Task: estimate the r2SCAN+rVV10 result for CaTi3Bi4 (Fmmm).
Answer: E_f -0.49 eV atom⁻¹

As measured, LaAl2 (Fd-3m) has a density of 4.74 g/cm³ (X-ray density).
Task: estimate the r2SCAN+rVV10 result for cubic Laves phase LaAl2 (Fd-3m).
Answer: calculated density 4.80 g cm⁻³, energy above the convex hull of competing phases -73 meV/atom, cohesion energy 4.45 eV atom⁻¹ and D(E_F) 0.61 per eV per atom

Q: What does r²SCAN give for Zr2CuSi4 (Cmcm)?
A: The electrical resistivity at 300 K is 26.4 μΩ-cm.

As measured, FeSi (phase not stated) has a saturation moment per atom of 0.1 μB (5 K, disordered alloy, per Fe atom, magnetisation measurements).
Q: What does DFT-LDA give for naquite (FeSi)?
A: The magnetization M is 0.00 μB per atom.

Task: estimate the r²SCAN result for a (111)-oriented surface of A15 SnTa3.
Answer: surface energy per unit area 2.13 J/m²

Task: estimate the Boltzmann equation in r2SCAN result for Ga4CaO7 (C2/c, No. 15).
Answer: relative coherence contribution to the lattice thermal conductivity at 300 K (BTE, r2SCAN) 6.76 %, lattice thermal conductivity anisotropy ratio κ_max/κ_min at 300 K (BTE, r2SCAN) 1.59, lattice thermal conductivity along the least conductive direction at 300 K (BTE, r2SCAN) 6.01 W/(m K), mean relative phonon linewidth at 300 K (BTE, r2SCAN) 1.33 % and direction-averaged lattice contribution to the thermal conductivity at 300 K from Boltzmann transport theory at the r2SCAN level 7.21 W/(m K)

Q: What does r2SCAN+rVV10 give for KSbS2 (C2/c, No. 15)?
A: The low-frequency dielectric constant is 15.4.

Q: What does perturbation theory (r2SCAN) give for AlInO3 (P63/mmc, No. 194)?
A: The electronic relative permittivity ε_el provided to AMSET is 3.6.

Q: What does HSE give for MoHgO4 (P2/c, No. 13)?
A: The theoretical E_g (direct) is 3.23 eV.

Task: estimate the HSE result for WFeNdNaO6 (P21, No. 4) (remark: 4f levels left out).
Answer: theoretical band gap 1.77 eV

Q: What does r²SCAN give for Ru2TaMg (Fm-3m, No. 225)?
A: The frequency of the highest optical mode at q = 0 neglecting LO–TO splitting is 333 cm^-1, the lowest optical phonon frequency is 150 cm^-1 and the RMS phonon frequency is 205 cm^-1.

Task: estimate the r2SCAN+rVV10 result for Sc4GeS2 (R-3m, No. 166).
Answer: ratio of the second-largest to the largest principal plasma energy 1, total solar absorptance of a smooth, flat surface 52 %, light transmittance τ_v of a layer of thickness 10 nm under daylight illumination 37 %, plasmonic figure of merit −ε′/ε″ at 633 nm 0.05, reflectivity at 633 nm 50 % and difference in %R between polarizations (λ = 633 nm) 5 points

Task: estimate the r²SCAN result for LaSc4Ag5 (P4/mmm).
Answer: average volume per atom 21.2 Å³ per atom

Q: What does r²SCAN give for a (02-1)-oriented surface of AlCu5Pd4 (P-1, No. 2)?
A: The surface energy per unit area is 1.56 J/m².

Task: estimate the an index that was given by hand result for Co15Mn2La2 (R-3m, No. 166) (gap: HSE06, wavelength: 365, period: 100, width: 30, height: 150) (remark: with an index that was given by hand).
Answer: wire-grid extinction ratio (ER) at λ = 365 nm 25.4 dB, wire-grid transmission for the passed polarisation at 365 nm 68 %, n_film(365 nm) 1.68 and imaginary part of the film's refractive index at 365 nm 2.97

Task: estimate the r²SCAN result for Be4Se3S (P-4m2).
Answer: ion-clamped dielectric constant (r²SCAN) 5.43